* α-Ti₃O₅: r2SCAN, for the best-conducting or the mean polarisation (remark: above a zero of ε1 at 1.14 eV that is too damped to count) first plasmon energy Ep (best-conducting or mean polarisation) 11.85 eV